DFT results

- Si (Fd-3m), cleavage through a sheet of interstitial H in the (111) plane, 1.95 H per nm² or 1 per 4 primitive cells of the plane, neutral cell, cut between atomic planes 2.36 Å apart, with H on the relaxed surface after cleaving: r2SCAN (remark: may be of another magnetic state; may depend on the slab's thickness; may be a surface state) energy to raise an electron from the highest filled state to the vacuum level at the face with H 4.71 eV